Simulation summary

With r2SCANh, we obtain for monoclinic K2SeSnTe (P21/m, #11) (uniaxial [010] strain of +0.75%) a computed band gap E_g of 1.4 eV. With GW (G0W0@r2SCAN), we obtain for C8H26Al2N4 (P-1) a computed lowest direct bandgap of 6.374 eV. Calculations on rhombohedral Al3BiGaP3 (R3m, #160) with LDA yield a bulk modulus B of 75 GPa. Calculations on cubic CdPd7 (Fm-3m, #225) ((110)-plane biaxial strain: -1.2%) with r2SCAN yield an atomic volume of 15 A^3/atom. Calculations on Ti2Ni4InGa (P4/mmm) with PBEsol yield an E_f of -0.3 eV atom⁻¹. Calculations on tetragonal AlInSe2 (I-42d, #122) with PBEsol yield an electron band mass of 0.31 m₀. With MACE-MPA-0 (machine-learned potential), we obtain for orthorhombic MnRu2Y2 (Immm, #71) an atomic volume of 20 A^3/atom. Calculations on tetragonal PbPd5Sn (P4/mmm, #123) (uniaxial [001] strain of +0.5%) with r2SCAN yield a ⟨ε_⊥⟩ of -0.200 %. Calculations on tetragonal FeIr3Zr4 (I4/mmm, #139) with PBEsol+DMFT yield a maximum long-time d-shell magnetic moment in the paramagnetic phase of 1.526 μ_B and a max. instantaneous d moment of 2.111 μ_B. Calculations on cubic Br6CsKU (F-43m, #216) ((111)-plane biaxial strain: +1.5%) with r2SCAN-L (remark: doubtful: the cells may be in different spin or electronic states, so their differences needn't come from the stated change) yield a DOS within ~0.2 eV of E_F of 0.632 states/eV per atom and a max. atomic spin moment m_s of 2.082 μ_B. Calculations on Fr2TiH6 (P-3m1) with PET-MAD-S 1.6+D3(BJ) (machine-learned potential) yield a bulk modulus B of 17 GPa. Calculations on CrB-type tungsten monoboride ((001)-plane biaxial strain: +2.4%) with PET-OMAD-S (machine-learned potential) yield an E_strain of 15.42 meV/atom and a ⟨σ_∥⟩ (tension positive) of 9.692 GPa.